According to MEAM (force field), TiCo [No. 221] (-1.5% biaxial strain in the (001) plane) (remark: not the ground state) has a strain energy Es of 5.533 meV per atom and a mean biaxial stress (tension positive) of -4.644 GPa.
According to PBE, Al3NP2 [No. 156] (+3% biaxial strain in the (0001) plane) has a strain energy Es of 17.87 meV per atom and a mean biaxial stress (tension positive) of 5.347 GPa.
At the MACE-MPA-0 (machine-learned potential) level, NaP2BiSe6 [P21] (-0.5% biaxial strain in the (001) plane) shows a strain energy Es of 0.108 meV per atom and a mean biaxial stress (tension positive) of -0.129 GPa.
At the Stillinger-Weber (force field) level, CdHgTe2 [P3m1] (+2% biaxial strain in the (0001) plane, other dimensions held) shows a strain energy Es of 8.100 meV per atom and a mean biaxial stress (tension positive) of 1.859 GPa.
According to PBEsol, Pb4SnSe5 [No. 139] (+1.2% biaxial strain in the (001) plane) has a strain energy Es of 3.477 meV per atom and a mean biaxial stress (tension positive) of 1.645 GPa.
According to PBEsol, ordered AlAs0.5Sb0.5 [No. 156] (-2% biaxial strain in the (0001) plane) has a strain energy Es of 8.960 meV per atom and a mean biaxial stress (tension positive) of -2.847 GPa.
At the SevenNet-0 (machine-learned potential) level, orthorhombic magnesium silicon nitride (+1% uniaxial strain along [100]) shows a strain energy Es of 0.751 meV per atom and a longitudinal stress in uniaxial tension (+) or compression (−) of 2.235 GPa.
At the PBE level, CuPt-type In0.5Ga0.5As (+3% biaxial strain in the (0001) plane) shows a strain energy Es of 16.32 meV per atom and a mean biaxial stress (tension positive) of 3.061 GPa.
According to r2SCAN, 3R-copper indium oxide (+2.25% biaxial strain in the (0001) plane, other dimensions held) has a strain energy Es of 11.14 meV per atom and a mean biaxial stress (tension positive) of 5.528 GPa.
At the PET-OMAD-S (machine-learned potential) level, PbSrNb2O6 [No. 123] (+1.2% biaxial strain in the (001) plane) shows a strain energy Es of 4.376 meV per atom and a mean biaxial stress (tension positive) of 4.423 GPa.
At the PET-OMAD-S+D3(BJ) (machine-learned potential) level, Al4B3P7 [No. 8] (-0.5% biaxial strain in the (001) plane) shows a strain energy Es of 0.531 meV per atom and a mean biaxial stress (tension positive) of -1.104 GPa.
At the SevenNet-0 (machine-learned potential) level, AlV3O6 [No. 146] (+1.2% uniaxial strain along [0001]) shows a strain energy Es of 0.716 meV per atom and a longitudinal stress in uniaxial tension (+) or compression (−) of 1.900 GPa.
At the CHGNet 0.3.0 (machine-learned potential) level, orthorhombic-I HfO2 [Pbca] (+1.6% biaxial strain in the (001) plane, other dimensions held) shows a strain energy Es of 8.603 meV per atom and a mean biaxial stress (tension positive) of 7.080 GPa.
According to PBEsol, SrTiO3 [P4mm] (+0.8% biaxial strain in the (001) plane) has a strain energy Es of 1.725 meV per atom and a mean biaxial stress (tension positive) of 2.840 GPa.
According to r2SCAN, marcasite-type osmium diphosphide [No. 58] (-0.8% uniaxial strain along [010]) has a strain energy Es of 1.554 meV per atom and a longitudinal stress in uniaxial tension (+) or compression (−) of -4.304 GPa.
At the PBE level, SrPbTi2O6 [P4/mmm] (+1% biaxial strain in the (001) plane) shows a strain energy Es of 2.421 meV per atom and a mean biaxial stress (tension positive) of 3.091 GPa.